Calculated properties

According to HSE06 on r²SCAN geometries, Cd substituting for Si at the 90° Shockley partial in cubic silicon (space group #227) (Burgers vector 1/6⟨112⟩, line along ⟨110⟩, glide plane (111), core structure: glide set, with the double-period reconstruction, one defect per 15.4 Å of line) (remark: the same calculation in r2SCAN missed its lab check) has a binding energy to the dislocation (positive if they attract, Fermi level 0.09 eV above the valence band) of 1.10 eV and a binding energy to the dislocation (positive if they attract, Fermi level 0.97 eV above the valence band) of 0.98 eV. According to HSE06 on r²SCAN geometries, Si-site As at the Si core of the 90° Lomer dislocation in cubic silicon carbide (space group #216) (Burgers vector 1/2⟨110⟩, line along ⟨110⟩, glide plane (001), core structure: 5/7 ring, one defect per 12.3 Å of line) (remark: the same calculation in r2SCAN missed its lab check in Si; the crystal between the cell's cores is strongly sheared) has a binding energy to the dislocation (positive if they attract, Fermi level 0.34 eV above the valence band) of 0.73 eV and a binding energy to the dislocation (positive if they attract, Fermi level 2.18 eV above the valence band) of 0.73 eV. According to r²SCAN on PBEsol geometries, fluorine interstitial at a screw dislocation with Burgers vector b = 1/2⟨111⟩ in cubic tantalum (space group #229) (Burgers vector 1/2⟨111⟩, line along ⟨111⟩, one defect per 8.5 Å of line) (remark: this method missed its lab check) has a binding energy to the dislocation (positive if they attract) of 0.13 eV. According to r2SCAN, P-site Ga at the 30° In-core Shockley partial in cubic indium phosphide (space group #216) (Burgers vector 1/6⟨112⟩, line along ⟨110⟩, glide plane (111), core structure: glide set, with its core atoms paired along the line, one defect per 16.7 Å of line) (remark: this method missed its lab check in Si) has a binding energy to the dislocation (positive if they attract, Fermi level 0.56 eV above the valence band) of 1.29 eV and a binding energy to the dislocation (positive if they attract, Fermi level 1.01 eV above the valence band) of 0.70 eV.